First-principles data

r2SCAN meta-GGA predicts that intermetallic Zr3Ni2PdAl3 (P-62m, hexagonal) has a volume of 16 Å³ per atom.
r2SCAN+D3(BJ) gives PtSSe (Cm, monoclinic) a volume of 20 Å³ per atom.